compound & space group & case & method & remark & result \\
\hline
monoclinic HfO$_2$ & - & cobalt in an interstitial position, charge +1, spin 1, about Ci symmetry, nucleus: Hf with 7 O at 2.03 to 2.27 Å, 4.7 Å from the atom with the most spin, mean of 2 alike & DFT-HSE06 & - & net spin on the atom (in its Voronoi cell) 0.002 electrons; net d spin on the atom (in its PAW sphere) 0.001 electrons \\
gas-phase dissociative ionization e⁻ + AlH2(iPr) → AlH(iPr)⁺ + H + 2 e⁻ & - & - & B2GP-PLYP-D3(BJ)//ωB97X-D3(BJ) & not checked against measurements & thermochemical threshold energy at 0 K 9.87 eV \\
wurtzite Al0.75Sc0.25N with Mg on 8.33% of the cation sites and Si on 8.33% of the cation sites & - & stress-free, one quasi-random Al28Sc12Si4Mg4N48 cell, single domain & DFT (LDA) & not checked against measurements & elastic constant C11 314 GPa; elastic constant C12 152 GPa; elastic constant C13 132 GPa; elastic constant C33 220 GPa; elastic constant C44 100 GPa \\
bare Cu(111) versus methylated amorphous SiO2 (a model of SiOCH), with 2.8 Si-CH3 and 1.4 OH per nm² & - & initial uptake of SiH2I2 after the inhibitor butanethiol (100 Pa; a layer with a one-molecule gap in each cell wherever it stays), precursor at 10 Pa & transition-state theory on rev-vdW-DF2//r2SCAN+rVV10 (no better than guessing on published processes) & this method missed its lab check on sticking probabilities; first steps on ideal surfaces, not a film's selectivity; one patch of a glass that a learned potential made; the limits are for a further step that takes 1 s or no time; the slab may have a lower form; this approach missed its lab check on selectivity & lower limit of log10 of the uptake rate on Cu(111) over that on SiOCH (250 °C) -4.3; upper limit of log10 of the uptake rate on Cu(111) over that on SiOCH (250 °C) 8.7 \\
surface reaction CCN_ads → CN_ads + C$_{ads}$ over Rh(111) & - & - & optB88-vdW//rev-vdW-DF2 & the same calculation in rev-vdW-DF2 missed its lab check & activation barrier from the adsorbed reactant 1.31 eV \\
rutile-structured TiO$_2$ with 1 aluminum substituted for titanium and 1 interstitially incorporated hydrogen per 8 formula units & - & lowest-energy configuration found, relaxed to zero stress, space group P1, parent rutile axes with a ≤ b & DFT-PBEsol & not checked against measurements; undoped rutile TiO2 comes out much too soft; includes local shifts around the defects & mean polar displacement of Ti along a 0.046 Å; mean polar displacement of Ti along b 0.004 Å; mean polar displacement of Ti along c 0.053 Å; ionic polarization from formal charges 11.9 μC/cm² \\
polar orthorhombic HfO$_2$ with Ti substituting for 6.25% of the cations & - & biaxially strained (-2%) (001) film, single Hf$_{30}$Ti$_2$O$_{64}$ SQS, coherent polarization reversal, O-crossing path through Pbcm (cation planes traversed) & DFT-r2SCAN & the same calculation in r2SCAN+rVV10 missed its lab check; real films switch at far lower fields & intrinsic coercive field from the path's steepest slope (forward) 19.8 MV/cm; intrinsic coercive field from the path's steepest slope (backward) 19.8 MV/cm \\
SiH* dissociation to H* and Si* on Si-terminated PtSi(011) (indexed with b < a < c) & - & - & optB88-vdW//rev-vdW-DF2 & the same calculation in rev-vdW-DF2 missed its lab check & activation barrier from the adsorbed reactant 0.46 eV \\
MgO & Fm-3m & P on O's site, charge +1, spin 1, about D3d symmetry, nucleus: P with 6 Mg at 2.35 Å, part of the defect and with the most spin & PBEsol on HSE06 geometries & - & net spin on the atom (in its Voronoi cell) 1.044 electrons \\
the gas-phase dissociative electron attachment e⁻ + PHBr2 → PBr2 + H⁻ & - & - & ωB97M-V//ωB97X-D3(BJ) & not checked against measurements & thermochemical threshold energy at 0 K 2.30 eV \\
fluorine substituting for oxygen in amorphous In$_2$O$_3$ & - & n-type limit (E$_F$ at the CBM), ½F$_2$ and ½O$_2$ reservoirs, O site with pre-defect bonds to In of 2.13, 2.14, 2.31 and 2.34 Å & HISS & a learned potential made the glass; not checked against measurements; one site in one model & formation energy (charge +1) -0.78 eV \\
Si$_{0.5}$Ge$_{0.5}$(100) 2×1 with a single H bonded to each dimer atom & - & etch step (*Si)2(*SiH)GeF + HF(g) → (*Si)(*SiH)GeF2 + *SiH (HF breaking the Ge-Si back bond), initial Ge site coordination: 1 F at 1.76 Å + 3 Si at 2.40/2.41/2.45 Å, A$_{cell}$ = 1.22 nm² & transition-state theory on r2SCAN+rVV10 & this method missed its lab check on barriers; one random arrangement of the alloy & log10 of the rate of crossing the barrier in s⁻¹ (from the gas at 1 Torr, per free site, 25 °C) -16.9; log10 of the rate of crossing the barrier in s⁻¹ (from the gas at 1 Torr, per free site, 250 °C) -8.4; log10 of the rate of crossing the barrier in s⁻¹ (from the gas at 1 Torr, per free site, 600 °C) -3.7; log10 of the rate constant of crossing the barrier in s⁻¹ (from the adsorbed state, 25 °C) -16.0; log10 of the rate constant of crossing the barrier in s⁻¹ (from the adsorbed state, 250 °C) -3.7; log10 of the rate constant of crossing the barrier in s⁻¹ (from the adsorbed state, 600 °C) 2.9 \\
gaseous Rh(CO)2 & - & name: dicarbonylrhodium & ωB97M-V//ωB97X-D3(BJ) & not checked against measurements & vertical electron affinity 1.29 eV \\
isolated system of one neutral lithium atom and one neutral titanium atom & - & classical trajectories on the repulsive branch of the lowest potential curve found, at the stated c.m. energy & scalar-relativistic CCSD(T) & not checked against measurements & momentum-transfer cross section (at 100 eV) 1.61 Å²; momentum-transfer cross section (at 300 eV) 0.752 Å²; momentum-transfer cross section (at 1000 eV) 0.294 Å²; momentum-transfer cross section (at 3000 eV) 0.103 Å² \\
gaseous LaCp2 & - & name: bis(cyclopentadienyl)lanthanum & B2GP-PLYP-D3(BJ)//ωB97X-D3(BJ) & not checked against measurements & vertical ionization energy 4.56 eV; adiabatic ionization energy 4.60 eV; vertical electron affinity 0.33 eV \\
gas-phase dissociative ionization e⁻ + Zr(NMe2)2(OH)2 → Zr(NMe2)2(OH) + OH⁺ + 2 e⁻ & - & - & PBE0-D3(BJ)//ωB97X-D3(BJ) & not checked against measurements & thermochemical threshold energy at 0 K 18.19 eV \\